Calculated properties

the reaction TaI5* + Si* → TaI4* + SiI* on Si-terminated TaSi2(10-12); optB88-vdW//rev-vdW-DF2 (remark: this method puts whole depositions too far uphill); reaction energy E_rxn, non-interacting separate adsorbates -0.92 eV
amorphous In-Ga-Zn oxide (In:Ga:Zn = 1:1:4), O atom (bonded to 4 Zn; 3.60 Å from the defect) at an O vacancy holding two H (charge +2; as one H on metal and a hydroxyl; the missing O was bonded to 4 Zn; nearest metals Zn at 2.0 Å, Zn at 2.3 Å, Zn at 2.3 Å, Zn at 2.3 Å and Zn at 3.5 Å); r2SCAN meta-GGA (remark: not checked against measurements; a learned potential made the glass; without the cell's charged background, about 0.2 eV higher per unit of positive charge; with the core hole its sign may differ); initial-state O 1s core-level shift (CLS) from the mean O binding energy in the defect-free film -0.11 eV; initial-state chemical shift of the O 1s XPS binding energy from the same atom's defect-free value 0.10 eV
Si₂N dangling-bond center near the Si(001)–Si₃N₄ interface after H addition, in the amorphous Si₃N₄, 4.4 Å away from interface 1; HSE06 hybrid DFT (remark: one site in one model; shallow levels aren't counted; a lower structure may be missing); most stable charge state over the full Si bandgap 0.00 e
NEt3 adsorbed on β-Si3N4(0001) with 6.0 NH2 and 6.0 NH per nm², molecular adsorption, coverage 0.67 nm⁻²; r2SCAN+rVV10; smallest interatomic distance between non-bonded adsorbate C and surface H atoms 2.73 Å